First-principles data

Compound; Case; Method; Mean Bader charge of W [e]
Pca2₁ ZrO₂ with La on 6.25% and W on 3.12% of the cation sites; zero pressure, one Zr₂₉La₂WO₆₄ SQS; r2SCAN+rVV10; 3.12